{"compound": "an isolated pair of neutral Ne and Lu atoms", "system": "lowest electronic state found", "method": "scalar-relativistic r2SCAN", "HOMO energy at 3.25 Å [eV]": -2.59}